Compound & System & Functional & Remark & Isotropic ²⁷Al HFCC [MHz] & Axial part b of the aluminum-27 hyperfine interaction (A∥ = A_iso + 2b) [MHz] \\
\hline
aluminum nitride & Sb at the N position, charge -1, spin 1/2, about Cs symmetry, nucleus: Al with 4 N at 1.86 to 1.93 Å and 1 Al at 2.63 Å, 2.63 Å from the atom with the most spin, mean of 2 alike & HSE06 hybrid DFT & the isotropic part lacks core polarization & 8.91 & 8.65 \\
alpha-alumina & complex of C at the Al position and La at the Al position, charge -2, spin 1/2, about C1 symmetry, nucleus: Al with 3 O at 1.80 to 1.88 Å and 1 C at 2.11 Å, 2.11 Å from the atom with the most spin & HSE06 hybrid DFT & the isotropic part lacks core polarization & 26.7 & 3.83 \\